{"formula": "non-crystalline Ga2O3", "case": "O atom (bonded to 3 Ga; 3.39 Å from the defect) at an O vacancy holding one H (charge -1; as H on metal; the missing O was bonded to 4 Ga; nearest metals Ga at 1.2 Å, Ga at 1.5 Å, Ga at 3.2 Å, Ga at 3.4 Å and Ga at 3.4 Å)", "xc": "r2SCAN", "remark": "such values missed their lab check; a learned potential made the glass; metals trap two of the electrons, and in HSE06 such forms are almost never as stable as charge +1", "¹⁷O NMR quadrupolar coupling parameter C_Q [MHz]": 4.81, "asymmetry ηQ of the quadrupole coupling tensor": 0.30}
{"formula": "amorphous In-Zn oxide (In:Zn = 5:1)", "case": "O atom (bonded to 4 In; 3.63 Å from the defect) at interstitial H (charge -1; as H on metal; nearest metals In at 2.0 Å, In at 2.0 Å, In at 2.7 Å, In at 3.1 Å and In at 3.2 Å)", "xc": "r2SCAN", "remark": "such values missed their lab check; a learned potential made the glass; usually not the lowest form at this charge; includes a lasting rearrangement of the glass", "¹⁷O NMR quadrupolar coupling parameter C_Q [MHz]": -1.41, "asymmetry ηQ of the quadrupole coupling tensor": 0.68}